DFT results

According to optB88-vdW//rev-vdW-DF2, SiHOH* dissociation to OH* + SiH* on Mo3Si(110)-Si (remark: the same calculation in rev-vdW-DF2 missed its lab check) has an ETS − EIS, with the adsorbed reactant as initial state of 0.46 eV.

At the r²SCAN+rVV10//rev-vdW-DF2 level, CH3OH* dissociation to CH2OH* + H* at the (111) surface of molybdenum (remark: the same calculation in rev-vdW-DF2 missed its lab check) shows an ETS − EIS, with the adsorbed reactant as initial state of 0.86 eV and a transition-state energy relative to the gas-phase reactant of -0.17 eV.

At the rev-vdW-DF2 level, Si2H6(ads) → 2 SiH3(ads) on Rh(111) with 6.0 preadsorbed Cl atoms per nm² (1.01 nm² cell) (remark: this method missed its lab check on clean surfaces' barriers; it may split as it lands; the path may rise further; only an estimate, as no saddle converged; further bonds break past the saddle) shows an ETS − EIS, with the adsorbed reactant as initial state of 0.01 eV.

At the optB88-vdW//rev-vdW-DF2 level, NH3(ads) → NH2(ads) + H(ads) on TiSi(210) (Si termination, b < c < a setting) (remark: the same calculation in rev-vdW-DF2 missed its lab check) shows an ETS − EIS, with the adsorbed reactant as initial state of 1.30 eV and a transition-state energy relative to the gas-phase reactant of 0.09 eV.

According to rev-vdW-DF2, the reaction Ni(iPr-dad)2* → Ni(iPr-dad)* + iPr-dad* on Si-terminated NiSi2(111) (iPr-dad: 1,4-diisopropyl-1,4-diazabutadiene) (remark: this method missed its lab check; the path may rise further; only an estimate, as no saddle converged) has an ETS − EIS, with the adsorbed reactant as initial state of 0.69 eV and a transition-state energy relative to the gas-phase reactant of -0.59 eV.

At the optB88-vdW//rev-vdW-DF2 level, the reaction of adsorbed MoO2(NH3)Br to form adsorbed MoO2(HBr)(NH2) at the molybdenum/nitrogen-terminated (001) face of beta-phase Mo2N (remark: the same calculation in rev-vdW-DF2 missed its lab check; only an estimate, as no saddle converged) shows an ETS − EIS, with the adsorbed reactant as initial state of 3.95 eV.

At the RPBE//rev-vdW-DF2 level, the reaction TiCpNCl2* → TiNCl2* + (Cp)* on N/Ti-terminated TiN(100) shows an ETS − EIS, with the adsorbed reactant as initial state of 2.30 eV.

At the optB88-vdW//rev-vdW-DF2 level, the reaction SiH2CH3* → CH3* + SiH2* on Si-terminated C54-TiSi2(111) (remark: the same calculation in rev-vdW-DF2 missed its lab check) shows an ETS − EIS, with the adsorbed reactant as initial state of 0.88 eV.

At the r²SCAN+rVV10//rev-vdW-DF2 level, the reaction SiH3CH3* → SiH2CH3* + H* on Ni/Si-terminated NiSi(111) (remark: the same calculation in rev-vdW-DF2 missed its lab check) shows an ETS − EIS, with the adsorbed reactant as initial state of 0.12 eV and a transition-state energy relative to the gas-phase reactant of -0.30 eV.

According to optB88-vdW//rev-vdW-DF2, CHCHCHCCH* dissociation to CHCCHCHC* + H* at the (10-11) surface of ruthenium (remark: the same calculation in rev-vdW-DF2 missed its lab check) has an ETS − EIS, with the adsorbed reactant as initial state of 0.38 eV.

At the rev-vdW-DF2 level, the surface reaction CH3NH2_ads → CH3_ads + NH2_ads on tetragonal WSi2(112), Si termination (remark: this method missed its lab check) shows an ETS − EIS, with the adsorbed reactant as initial state of 1.58 eV and a transition-state energy relative to the gas-phase reactant of 0.30 eV.

At the rev-vdW-DF2 level, the reaction AlH(N(CH3)2)2* → AlH(N(CH3)2)* + N(CH3)2* on Al/Co-terminated CoAl(110) (remark: this method missed its lab check) shows an ETS − EIS, with the adsorbed reactant as initial state of 0.69 eV and a transition-state energy relative to the gas-phase reactant of -2.61 eV.

According to rev-vdW-DF2, the reaction HCOO* → HCO* + O* on Co(0001) (remark: this method missed its lab check) has an ETS − EIS, with the adsorbed reactant as initial state of 0.84 eV.

According to r²SCAN+rVV10//rev-vdW-DF2, the reaction Al(CH3CH(CH2)CH3)2Cl* → Al(CH3CH(CH2)CH3)2* + Cl* on Al-terminated Al3Ti(110) (remark: the same calculation in rev-vdW-DF2 missed its lab check) has an ETS − EIS, with the adsorbed reactant as initial state of 0.39 eV and a transition-state energy relative to the gas-phase reactant of -1.19 eV.

At the optB88-vdW//rev-vdW-DF2 level, the reaction [CH3][N]1[Si]2[N]([CH3])[C]12[CH3]* → cyclo[C(CH3)N(CH3)SiN(CH3)]* on Ir(111) (remark: the same calculation in rev-vdW-DF2 missed its lab check; an earlier saddle may be higher; further bonds break past the saddle) shows an ETS − EIS, with the adsorbed reactant as initial state of 1.09 eV.

At the r²SCAN+rVV10//rev-vdW-DF2 level, the reaction SiH3CH2CHCH2* → CH2CHCH2* + SiH3* on Ni-terminated δ-Ni2Si(100) (axes b < a < c) (remark: the same calculation in rev-vdW-DF2 missed its lab check; the barrier may be too low, as DFT didn't follow the whole path; it probably has a faster way to split) shows an ETS − EIS, with the adsorbed reactant as initial state of 1.18 eV and a transition-state energy relative to the gas-phase reactant of -2.00 eV.

According to rev-vdW-DF2, the reaction Al(hfac)(CH3)2* → Al(CH3)2* + hfac* on Al-terminated θ-CuAl2(001) (hfac: hexafluoroacetylacetonate) (remark: this method missed its lab check) has an ETS − EIS, with the adsorbed reactant as initial state of 0.74 eV and a transition-state energy relative to the gas-phase reactant of -1.75 eV.

According to r²SCAN+rVV10//rev-vdW-DF2, the reaction CH3C(C)CH2* → CH3C(C)CH* + H* on Al-terminated RuAl(100) (remark: the same calculation in rev-vdW-DF2 missed its lab check) has an ETS − EIS, with the adsorbed reactant as initial state of 1.30 eV.

At the RPBE//rev-vdW-DF2 level, the surface reaction CH2N(a) → HCN(a) + H(a) on the N termination of ε-TaN(10-11) shows an ETS − EIS, with the adsorbed reactant as initial state of 0.64 eV.

According to optB88-vdW//rev-vdW-DF2, the step Al(N(CH3)2)Cl2* → AlCl2* + N(CH3)2* on the Al/Ni-terminated NiAl(110) surface (remark: the same calculation in rev-vdW-DF2 missed its lab check) has an ETS − EIS, with the adsorbed reactant as initial state of 0.97 eV and a transition-state energy relative to the gas-phase reactant of -1.29 eV.

According to rev-vdW-DF2, the reaction BN(CH3)2* → N(CH3)2* + B* on W(110) (remark: this method missed its lab check) has an ETS − EIS, with the adsorbed reactant as initial state of 1.31 eV.

At the r²SCAN+rVV10//rev-vdW-DF2 level, SiH2N(CH3)2(a) → SiHN(CH3)2(a) + H(a) on the (110) face of CsCl-prototype RuSi terminated by both Ru and Si (remark: the same calculation in rev-vdW-DF2 missed its lab check) shows an ETS − EIS, with the adsorbed reactant as initial state of 0.59 eV.

According to r²SCAN+rVV10//rev-vdW-DF2, (CH3)3CNH* → (CH3)3CN* + H* on the Si-terminated (10-11) surface of hexagonal MoSi2 (remark: the same calculation in rev-vdW-DF2 missed its lab check) has an ETS − EIS, with the adsorbed reactant as initial state of 1.14 eV.